Task: estimate the TASK result for francium palladium selenide (FrPdSe2) (No. 63).
Answer: density of states within about 0.2 eV of the Fermi energy 0.791 states/eV per atom

Task: estimate the DFT-LDA result for palladium (Pd) (+3.6% uniaxial strain along [110], other dimensions held).
Answer: density of states within about 0.2 eV of the Fermi energy 2.187 states/eV per atom, average v_F 2.938 10⁵ m/s, Drude plasma energy ħω_p averaged over directions 7.459 eV, product of resistivity and electron mean free path, averaged over directions 4.131 10⁻¹⁶ Ω m², strain energy E_s 16.75 meV/atom and longitudinal stress in uniaxial tension (+) or compression (−) 9.805 GPa
When unstrained Pd (Fm-3m) is measured, the plasma energy is 5.5 eV.

Task: estimate the r2SCAN meta-GGA result for barium yttrium palladium oxide (Ba2YPdO6) (No. 225).
Answer: density of states within about 0.2 eV of the Fermi energy 0.857 states/eV per atom

Q: What does optB86b-vdW give for palladium nickel silicide (PdNiSi2) (No. 31) (on the lattice of CoNiSi2)?
A: The density of states within about 0.2 eV of the Fermi energy is 0.266 states/eV per atom.